Calculated properties

With PBE+D3(BJ), we obtain for VSe2 (P-3m1) (+6.75% shear strain between [11-20] and [1-100]) a mean nearest-neighbor separation of 2.445 Å, a d<sub>min</sub>(Se–first shell) of 2.445 Å and a largest Se–ligand distance in the first coordination shell of 2.499 Å.
With PET-OMat-S+D3(BJ) (machine-learned potential), we obtain for VBr2 (P-3m1) (remark: not the ground state) a shear modulus (VRH average) of 17.60 GPa, a VRH Young's modulus of 43.28 GPa, a stiffness matrix element C11 of 75.46 GPa, a stiffness matrix element C12 of 18.31 GPa, a stiffness matrix element C13 of 10.55 GPa and a stiffness matrix element C33 of 32.61 GPa.
Calculations on HfSSe (C2/m) (+2.25% shear strain between [010] and [001]) with HSE06@PBE yield a computed band-gap energy of 1.13 eV.
With hybrid DFT (HSE06), we obtain for LiH<sub>4</sub>CoO<sub>4</sub> (P-1) a computed min. direct gap of 4.363 eV.